Simulation summary

Crystal & Symmetry & Case & Theory & Remark & Result \\
\hline
the gas-phase dissociative electron attachment e⁻ + RuS3 → RuS2 + S⁻ & - & - & PBE0-D3(BJ)//ωB97X-D3(BJ) & not checked against measurements; the double hybrid and the other functionals disagree; a ground state's spin is unsure & thermochemical threshold energy at 0 K 1.76 eV \\
non-crystalline SiO$_2$ with 4.1 surface OH groups per square nanometer & - & reaction BuNH2 → C4H10N* + H* (by N-H scission, opening one of the surface's Si-O bonds; BuNH2 = butylamine), 1.45 nm² slab cell, gas phase at 10 Pa & transition-state theory on r²SCAN+rVV10 & this method missed its lab check on sticking probabilities; one patch of a glass that a learned potential made; the slab has a lower form; with estimated vibrations & log10 of the prefactor of the reaction from the adsorbed state in s⁻¹ (250 °C) 12.5; log10 of the rate constant of the reaction from the adsorbed state in s⁻¹ (250 °C) -2.2 \\
unsupported 3-cation-layer ZrO$_2$ (011) slab cleaved from the antipolar Pbca phase & - & clean slab, indexed to a 10.1 × 5.3 × 5.1 Å bulk cell & r²SCAN+rVV10 & not checked against measurements; the film left that phase as it relaxed, and what it became depends on the search & effective coordination number in cation layer 1 (counted from the surface, mean of both faces) 4.8; effective coordination number in cation layer 2 (counted from the surface, mean of both faces) 4.9 \\
rutile-structured TiO$_2$ with Ti-site Sn substitution (1 in 8 f.u.) & - & (110) film at +2% biaxial strain, space group Cm, the ideal rutile cell's axes a ≤ b & DFT (PBEsol) & not checked against measurements; undoped rutile TiO2 comes out much too soft; includes local shifts around the defects & mean polar displacement of Ti along a 0.032 Å; mean polar displacement of Ti along b 0.032 Å; mean polar displacement of Ti along c 0.047 Å \\
reaction of RhCl(CO)$_2$ with H$_2$O$_2$ to form Rh(OOH)(CO)$_2$ and HCl in the gas phase & - & - & ωB97M-V//ωB97X-D3(BJ) & this method missed its lab check on transition metals' reaction enthalpies & reaction enthalpy at 298 K 17.2 kJ/mol; Gibbs energy of reaction at 100 °C and 1 bar 27.5 kJ/mol; Gibbs energy of reaction at 200 °C and 1 bar 29.9 kJ/mol; Gibbs energy of reaction at 300 °C and 1 bar 32.3 kJ/mol; Gibbs energy of reaction at 400 °C and 1 bar 34.4 kJ/mol \\
Pca2₁ HfO$_2$ with 3.12% Y on cation sites and 1.56% F on anion sites & - & zero external stress, one special quasi-random Hf$_{31}$YO$_{63}$F cell, domain-wall-free switching with interchange of the spacer and polar layers & r²SCAN+rVV10 & - & mean travel of the anions relative to the cations 0.567 Å; effective charge of an anion over its travel -1.93 e \\
cubic Dy$_2$O$_3$ & - & Sb$_\text{Dy}$ defect, Wyckoff site 8a, coordination number 6 with O ligands, mean distance 2.28 Å, each chemical potential equal to the energy per atom of the pure element & HSE06 hybrid DFT & the guest's 4f shell is frozen; not checked against measurements & formation energy with Fermi level in mid gap 5.83 eV; most stable charge with Fermi level in mid gap 2 e; formation energy with Fermi level at valence band top (charge +2) 0.36 eV; formation energy with Fermi level at valence band top (charge 0) 6.86 eV; formation energy with Fermi level at valence band top (charge -2) 16.23 eV \\
unimolecular gas-phase decomposition of (CF$_3$)$_2$CO to CF$_3$CO + CF$_3$ & - & parent molecule: hexafluoroacetone & CCSD(T)//ωB97X-D3(BJ) & not checked against measurements & bond dissociation energy at 0 K 3.53 eV \\
copper interstitial in amorphous Nb$_2$O$_5$ & - & +1 charge state, Fermi level at the middle of the gap, averaged over supercells using the most stable site in each & r²SCAN+rVV10 on r²SCAN geometries & not checked against measurements; a learned potential made the glass; the glass settled further in some cells & solution energy (against bulk Cu) -0.31 eV; solution energy (against a free Cu atom) -4.44 eV \\
orthorhombic TiSi & Pnma & P$_\text{Si}$ defect & r2SCAN meta-GGA & - & relaxation volume (192-site supercell) -2.5 Å³; distance from the defect atom to the nearest Si atom 2.42 Å; Bader charge of the P defect atom -1.78 e \\
the reaction AlH3(N(CH3)3)* → AlH3* + N(CH3)3* on Al/Ni-terminated NiAl(110) precovered with 8.5 CO per nm² & - & 0.94 nm² cell & harmonic transition-state theory on RPBE//rev-vdW-DF2 & only an estimate, as no saddle converged; may be too fast, as any rise to the separated fragments isn't counted & log10 of the reaction probability per collision from the gas (300 °C, if the layer doesn't block it) -17.3 \\
cubic ScNi & Pm-3m & - & r2SCAN meta-GGA & not checked against measurements & ballistic conductance per area (across the (001) plane) 0.925 ×10¹⁵ S/m²; ballistic conductance per area (across the (110) plane) 1.05 ×10¹⁵ S/m²; ballistic conductance per area (across the (111) plane) 1.11 ×10¹⁵ S/m²; ballistic conductance per area (mean over all planes) 1.04 ×10¹⁵ S/m² \\
Pt solute at the Σ9(114)[1-10] STGB in bcc Mo & - & solute coverage of one atom per 0.84 nm² & RPBE & only its sign in r2SCAN was checked against measurements & Rice-Wang change in the work of separation per solute atom (negative if embrittling) (solute left where the cleavage finds it) -0.44 eV \\
polar orthorhombic HfO$_2$ & Pca2$_1$ & H$_\text{i}$-F$_\text{O}$ complex, charge 0, at a 3-fold site of O, C1 symmetry, local vibrational mode: the 2nd highest of 3 & PBEsol at r²SCAN's lattice & - & harmonic wavenumber 1213 cm-1 \\
gallium zinc oxide (amorphous, 1 Ga per 5 Zn) & - & Zn atom (bonded to 4 O at 1.90 to 2.01 Å) (the lower in coupling of 2 such), quenched structure 2, no defects & LAK on r²SCAN geometries & such values missed their lab check; a learned potential made the glass & quadrupole coupling C_Q of ⁶⁷Zn -17.3 MHz \\
3C-SiC & - & Zn$_\text{Si}$ defect, charge state -2, free-carrier scattering neglected, defect concentration 1 × 10²⁰ cm⁻³ & HSE06 (partly with r²SCAN force constants) + T-matrix and Boltzmann transport & the same calculation in r2SCAN missed its lab check on dopants that give free carriers; the defect's scattering is probably a little low; may not be converged in the phonon mesh & reduction of the lattice thermal conductivity at 300 K 54 %; added thermal resistivity at 300 K 2.2 m K/kW \\
polar orthorhombic (Pca21) HfO2 with Sn on 6.25% of the cation sites and uncompensated vacancies on 1.56% of the O sites & - & stress-free, one quasi-random Hf30Sn2O63 cell, uniform polarization reversal with oxygen crossing the cation planes, through Pbcm & DFT-LDA & not checked against measurements & switching barrier 152.5 meV per formula unit; energy of the reversed state relative to the start, with the dopants left in place 0.0 meV per formula unit; spontaneous polarization (half the charge switched along c) 67.3 μC/cm² \\
α-Al$_2$O$_3$ & - & Sb$_\text{Al}$ defect, defect charge -2, Sb in a relaxed off-site position, scattering by free carriers excluded, 1e20 defects per cm³ & r²SCAN + T-matrix and Boltzmann transport & this method missed its lab check on dopants that give free carriers; the defect's scattering is probably a little low; the change in the bonds probably reaches beyond the atoms calculated & mean phonon-defect scattering rate from the force-constant change alone (2 THz) 2.4 ns⁻¹; mean phonon-defect scattering rate from the force-constant change alone (3 THz) 13 ns⁻¹; mean phonon-defect scattering rate from the force-constant change alone (4 THz) 49 ns⁻¹; mean phonon-defect scattering rate from the force-constant change alone (6 THz) 360 ns⁻¹; mean phonon-defect scattering rate from the force-constant change alone (8 THz) 260 ns⁻¹; mean phonon-defect scattering rate from the force-constant change alone (12 THz) 290 ns⁻¹ \\
CH2NH2 adsorbed on Al-terminated RuAl(100) & - & - & rev-vdW-DF2 & - & shortest bond from adsorbate C to surface Al 2.06 Å; shortest bond from adsorbate N to surface Al 2.06 Å; C-H bond length within the adsorbate 1.10 Å; C-N bond length within the adsorbate 1.53 Å; N-H bond length within the adsorbate 1.03 Å \\
cubic Ag & Fm-3m & lithium on the silver sublattice at the γ$_{us}$ configuration for (111) slip by 1/6[11-2] & r2SCAN meta-GGA & not checked against measurements & segregation energy (on the site nearest the fault plane, negative if bound) 0.000 eV; segregation energy (on the lowest site near the fault, negative if bound) -0.001 eV; change in the fault energy per 1% of sites (estimated for a dilute random solution) -0.4 mJ/m² \\
In-Ga-Zn oxide (amorphous, 1:1:2 metal atomic ratio) & - & O atom (bonded to 1 In, 1 Ga and 2 Zn; 3.93 Å from the defect) at an O vacancy holding one H (charge +1; as H on metal; the missing O was bonded to 1 In, 1 Ga and 2 Zn; nearest metals Zn at 1.6 Å, In at 2.0 Å, Ga at 2.5 Å, Zn at 3.1 Å and Zn at 3.3 Å) & r2SCAN meta-GGA & not checked against measurements; a learned potential made the glass; includes a lasting rearrangement of the glass; without the cell's charged background, about 0.2 eV higher per unit of positive charge; with the core hole its sign may differ & initial-state O 1s binding-energy shift (relative to its element's mean in the defect-free film) -0.06 eV; initial-state O 1s binding-energy shift (relative to the same atom without the defect) 0.05 eV \\
gaseous n-C6H14 & - & name: hexane & binary-encounter-Bethe (BEB) theory on Hartree-Fock orbitals with an ωB97M-V threshold & not checked against measurements & total electron-impact ionization cross section at 12 eV 0.110 Å²; total electron-impact ionization cross section at 15 eV 1.34 Å²; total electron-impact ionization cross section at 20 eV 4.92 Å²; total electron-impact ionization cross section at 30 eV 10.4 Å²; total electron-impact ionization cross section at 50 eV 15.1 Å²; total electron-impact ionization cross section at 70 eV 16.2 Å² \\
Ca-substituted wurtzite ZnO (4.17% cation-site substitution) & - & zero external stress, random alloy modelled by one Zn$_{46}$Ca$_2$O$_{48}$ SQS & r²SCAN+rVV10 & not checked against measurements & longitudinal sound speed along c at open circuit 6.37 km/s \\
Ru self-diffusion along the coincidence interface of Ru(0001) with N-terminated wurtzite AlN(000-1) & - & matched at 4:3 surface cells, rotated by 30°, AlN strained by 0.5% and 0.5% & DFT (PBEsol) & the same calculation in r2SCAN missed its lab check; an idealized interface & migration barrier of the Ru vacancy (along [2-1-10]) 1.99 eV; migration barrier of the Ru vacancy (along [01-10]) 1.99 eV; migration barrier of the Ru self-interstitial (along [2-1-10]) 0.67 eV; migration barrier of the Ru self-interstitial (along [01-10]) 0.67 eV \\